Simulation summary

FeOsO4 in I41md, no. 109; HSE06; calculated minimum vertical gap between the valence and conduction bands: 1.38 eV
YMgGa4 in P-6m2, no. 187; r2SCAN; Bader volume averaged over Y sites: 16.6 Å³; Bader volume averaged over Mg sites: 6.5 Å³; Bader volume averaged over Ga sites: 22.7 Å³
SrCuTaS4 in P21/m, no. 11; r2SCAN+rVV10; C46: -0.7 GPa
Pu(BH4)3 in Fm-3c, no. 226; r2SCAN; density: 2.66 g cm⁻³
Y5Zn in C2/m; r2SCAN; C11: 78.7 GPa; C12: 27.4 GPa; C13: 19.3 GPa; C22: 87.2 GPa; C23: 29.4 GPa; C33: 70.9 GPa
RbAsPo2 in R-3m, no. 166; r2SCAN+rVV10; minimum As–Po interatomic distance: 3.00 Å; minimum Rb–Po interatomic distance: 3.71 Å
BaAg2Cl6 in Immm, no. 71; r2SCAN+rVV10; ε2 at 0.5 eV excluding the intraband (Drude) term: 4.4; ε2 at 0.75 eV excluding the intraband (Drude) term: 3.2; ε2 at 1 eV excluding the intraband (Drude) term: 4.7; ε2 at 1.25 eV excluding the intraband (Drude) term: 2.7; ε2 at 1.5 eV excluding the intraband (Drude) term: 1.9; ε2 at 2 eV excluding the intraband (Drude) term: 1.4
SrAg6P2 in P4/mmm; r2SCAN; Bader volume averaged over Sr sites: 17.8 Å³; Bader volume averaged over Ag sites: 18.1 Å³; Bader volume averaged over P sites: 21.1 Å³